Calculated properties

DFT (r2SCAN) gives interstitial Au at the 90° Shockley partial in Si in Fd-3m (Burgers vector 1/6⟨112⟩, line along ⟨110⟩, glide plane (111), core structure: glide set, with the single-period reconstruction, one defect per 15.4 Å of line) a distance between gold and its closest atom in the bulk, charge +1 of 2.45 angstrom and a Löwdin charge of Au in the bulk, charge state +1 of 0.77 e.